When Ca2Pd3Si2 (#12) is calculated with DFT-r2SCAN, the Im ε_inter at ħω = 0.5 eV is 34, the Im ε_inter at ħω = 0.75 eV is 47, the Im ε_inter at ħω = 1 eV is 38, the Im ε_inter at ħω = 1.25 eV is 28, the Im ε_inter at ħω = 1.5 eV is 21 and the Im ε_inter at ħω = 2 eV is 10.